* CoNiCu3 in Imm2: EAM (force field) atomic volume 11.5 Å3/atom
* Kr in Im-3m: rev-vdW-DF2 median energy of optical transitions 12.26 eV, energy relative to hcp 5.55 meV atom⁻¹